Computed values

Task: estimate the HSE result for Sr5SSe4 in I4/mmm (at 2 GPa).
Answer: computed smallest direct gap 3.084 eV

Task: estimate the MACE-MPA-0 (machine-learned potential) result for MgHg5ZnTe7 in R3m (remark: without LO-TO splitting).
Answer: highest zone-center phonon 237 cm⁻¹

Q: What does DFT-LDA give for MgCdZn3Te5 in R3m (remark: doubtful: it includes the strain energy of another functional's geometry)?
A: The formation energy is -0.44 eV per atom.

Task: estimate the r2SCAN+D3(BJ)-ATM result for CsTlO2 in R-3m.
Answer: electron effective mass 0.32 electron masses

Q: What does DFT-LDA give for CdI2-type nickel dioxide (remark: without LO-TO splitting)?
A: The highest zone-center phonon is 664 cm⁻¹.

Q: What does DFT-LDA give for PbZn3Se2STe in Cm?
A: The volume is 24.4 Å³ per atom.

Task: estimate the GGA-PBEsol result for LuRhH6 in R-3m.
Answer: volume 7.6 Å³ per atom

Task: estimate the HSE result for KCdCl2Br in P4/mmm.
Answer: volume 30.0 Å³ per atom